Computed values

A Zn atom (bonded to 4 O at 1.89 to 2.03 Å) in amorphous InGaZnO4 of low density (5.53 g/cm³) (defect-free, quenched sample 1) was studied in LAK on r2SCAN geometries (remark: such values missed their lab check; a learned potential made the glass), where its quadrupole coupling C_Q of ⁶⁷Zn equals 21.6 MHz.